DFT results

Compound & Space group & Method & Remark & ΔH_f [eV/atom] \\
\hline
Gd₂HgPtAl₈Ge₄ & C2/m, No. 12 & HSE06 & - & -0.51 \\
Ca₂Ir₃As₄ & P4mm, No. 99 & PBEsol & - & -0.60 \\
YSc₂AlC & P4/mmm, No. 123 & RPA@r²SCAN & - & -0.62 \\
Ba₂Pd₆GeAs & R3̄m, No. 166 & r²SCAN & - & -0.71 \\
Sn₂GeZnSe₄ & Pm, No. 6 & LDA & doubtful: it includes the strain energy of another functional's geometry & -0.36 \\
Al3SiCP2N & P1 & PBEsol & - & -0.40 \\
SnGe5 & P21/m & PBEsol & - & 0.03 \\
Ca₂Al₃GaSe₈ & Pm, No. 6 & r²SCAN & - & -1.34 \\
Cu₃AsS₃Se & Aem2, No. 39 & r²SCAN-L & doubtful: it includes the strain energy of another functional's geometry & -0.24 \\
Sr₃Cd₂SnGe & C2/m, No. 12 & GAM & doubtful: it includes the strain energy of another functional's geometry & -0.08 \\
Ca₂Hf₂Ni₁₁Pd & I4/mmm, No. 139 & SevenNet-0 (machine-learned potential) & - & -0.21 \\
CdHg₄Se₃Te₂ & Cm, No. 8 & MACE-MPA-0 (machine-learned potential) & - & -0.27 \\
Sn₂Te & Cmcm, No. 63 & r²SCAN & doubtful: it includes the strain energy of another functional's geometry & 0.11 \\
Ca₂Co₃P & R3̄m, No. 166 & PET-OMat-S (machine-learned potential) & - & -0.20 \\
Ag₇Cu & C2/m, No. 12 & PET-OMAD-S (machine-learned potential) & - & 0.04 \\
CaMg₃La₂Ir₄ & C222, No. 21 & LDA & - & -0.38 \\